First-principles data

1. the gas-phase reaction Ru(C2H5)Cp(CO) + Si(OH)(CH3)(OSiH3)2 → RuH(OSi(CH3)(OSiH3)2)(C2H5)Cp(CO), second reactant: a molecular model of a silanol beside a methyl; surface modeled: a low-k organosilicate: transition-state theory with Eckart tunneling on PBE0-D3(BJ)//ωB97X-D3(BJ) (remark: not checked against measurements) log10 of the rate constant in cm³ molecule⁻¹ s⁻¹ (100 °C, high-pressure limit) -27.5, log10 of the rate constant in cm³ molecule⁻¹ s⁻¹ (200 °C, high-pressure limit) -25.4, log10 of the rate constant in cm³ molecule⁻¹ s⁻¹ (300 °C, high-pressure limit) -23.9, log10 of the rate constant in cm³ molecule⁻¹ s⁻¹ (400 °C, high-pressure limit) -22.9
2. vapor-phase Si₂H₆ addition to MoO₂I₂ producing MoO(SiH₃O)(SiH₃)I₂: transition-state theory with Eckart tunneling on r²SCAN-D4//ωB97X-D3(BJ) (remark: not checked against measurements; may be far slower at low pressure) log10 of the rate constant in cm³ molecule⁻¹ s⁻¹ (100 °C, high-pressure limit) -34.1, log10 of the rate constant in cm³ molecule⁻¹ s⁻¹ (200 °C, high-pressure limit) -30.1, log10 of the rate constant in cm³ molecule⁻¹ s⁻¹ (300 °C, high-pressure limit) -27.4, log10 of the rate constant in cm³ molecule⁻¹ s⁻¹ (400 °C, high-pressure limit) -25.5
3. gas-phase reaction Mo(MeCp)(CO)(NO) + Si(OH)(NH2)3 → MoH(OSi(NH2)3)(MeCp)(CO)(NO), second reactant: a molecular model of a silanol on nitride; surface modeled: silicon nitride: transition-state theory with Eckart tunneling on r²SCAN-D4//ωB97X-D3(BJ) (remark: not checked against measurements; overstated, as the saddle lies below the reactants) log10 of the rate constant in cm³ molecule⁻¹ s⁻¹ (100 °C, high-pressure limit) -10.3, log10 of the rate constant in cm³ molecule⁻¹ s⁻¹ (200 °C, high-pressure limit) -11.6, log10 of the rate constant in cm³ molecule⁻¹ s⁻¹ (300 °C, high-pressure limit) -12.4, log10 of the rate constant in cm³ molecule⁻¹ s⁻¹ (400 °C, high-pressure limit) -13.0
4. oxidative addition reaction Mo(CO)₅ + HI → MoHI(CO)₅ in the gas phase: transition-state theory with Eckart tunneling on CCSD(T)//ωB97X-D3(BJ) (remark: the same calculation in ωB97M-V missed its lab check on rates; in ωB97M-V at 300 °C it's limited by collisions, so only an upper bound; part of the path wasn't followed, so the barrier may be higher; one step's saddle wasn't found in DFT; overstated, as the saddle lies below the reactants; may be far slower at low pressure; its basis overbinds saddles with such heavy atoms, so the barrier is probably too low) log10 of the rate constant in cm³ molecule⁻¹ s⁻¹ (100 °C, high-pressure limit) -9.6, log10 of the rate constant in cm³ molecule⁻¹ s⁻¹ (200 °C, high-pressure limit) -9.6, log10 of the rate constant in cm³ molecule⁻¹ s⁻¹ (300 °C, high-pressure limit) -9.5, log10 of the rate constant in cm³ molecule⁻¹ s⁻¹ (400 °C, high-pressure limit) -9.5